Calculations on 21R-SiC (R3m) with HSE yield a computed band gap of 2.8 eV. Experimentally, it has a band gap of 2.86 eV (21R, 4.2 K, indirect, exciton gap (exciton binding energy not added)).
With SevenNet-l3i5 (machine-learned potential), we obtain for Co5NiGe3 (P6_3/mcm) (at 6 GPa) a cell volume per atom of 11 Å3/atom.
Calculations on Al2Co2AuFeTi2 (P-4m2) with PBEsol+SOC (remark: not the ground state) yield an electronic density of states near the Fermi level (within about 0.2 eV) of 0.601 states/eV per atom, a largest atomic spin magnetic moment of 1.020 μB and a largest absolute orbital contribution to an atom's magnetic moment of 0.025 μB.
Calculations on ZnK4AsP (R3m) with GGA-PBEsol yield a cell volume per atom of 34 Å3/atom.
Calculations on GaRuF6 (R-3) with r²SCAN yield a lattice constant a of 4.954 angstrom, a lattice constant c of 13.42 angstrom and a crystallographic density D_x of 4.972 g cm⁻³.
Calculations on V2B (I4/mcm) (at 5 GPa) with LAK yield an electronic density of states near the Fermi level (within about 0.2 eV) of 0.534 states/eV per atom.
With HSE, we obtain for AgH2OCl (Pmma) (+1% biaxial strain in the (001) plane) an absorption edge at α = 10 μm⁻¹ of 5.192 eV, a reflectance at 589 nm of 7.947 %, a 589 nm refractive index of 1.785, a 589 nm extinction coefficient of 0.000, a 193 nm refractive index of 1.920 and a 193 nm extinction coefficient of 0.487.
Calculations on ordered Co2Ge0.5Si0.5 (P4/mmm) with r²SCAN yield a heat of formation of 0.1 eV/atom.
With TASK, we obtain for MnK2Br4 (I4/mmm) (on the lattice of Rb2MnBr4) a computed band gap of 3.5 eV.
Calculations on ScGe3BiTe6 (R3m) (at 4 GPa) with DFT-LDA yield a cell volume per atom of 26 Å3/atom.
Calculations on C4H10N4O2 (P-1) (at 2 GPa) with rVV10 (remark: doubtful: the cell may not be fully relaxed) yield a conduction-band effective mass of 1.72 m₀.
With SevenNet-l3i5 (machine-learned potential), we obtain for Fe5IrSi2 (P-4m2) an arithmetic mean of the Voigt and Reuss shear moduli of 56.12 GPa, a Young's modulus (Voigt–Reuss–Hill average) of 157.7 GPa, a C11 of 420.1 GPa, a C12 of 163.9 GPa, a C13 of 251.6 GPa and a C33 of 307.1 GPa.
Calculations on MoTi2Te6 (C2/m) with HSE yield a net magnetization of 0.2 μB per atom.
Calculations on CHCl3 (P6_3) (at 3 GPa) with HSE06+D3 yield a computed band gap of 6.6 eV.
Calculations on VSiP (P4/nmm) with GGA-PBEsol yield a C33 of 433.4 GPa, a C44 of 95.41 GPa, a Poisson's ratio ν_H in the Hill approximation of 0.208, a polycrystalline longitudinal elastic wave velocity v_l of 8.657 km s⁻¹, a transverse sound velocity v_t of the polycrystalline aggregate of 5.257 km s⁻¹ and an elastic Debye temperature θ_D of 736.0 K.
Calculations on CrCoLa2O6 (R-3) with HSE yield a largest atomic spin magnetic moment of 2.401 μB.